{"compound": "CuAu-I ordered InGaAs2", "space_group": "P-4m2", "system": "Sc on Ga's site, In and Ga in alternate (001) planes (the real alloy is mostly random), charge 0", "method": "r2SCAN", "remark": "such values missed their lab check, which had only other elements; one k-point can split like atoms by about 0.3 eV", "initial-state In 3d core-level shift (CLS) in binding energy vs. pristine bulk, mean over 8 atoms 4.2 Å from the defect centre [eV]": 0.02, "initial-state Ga 2p core-level shift (CLS) in binding energy vs. pristine bulk, mean over 4 atoms 4.2 Å from the defect centre [eV]": -0.05}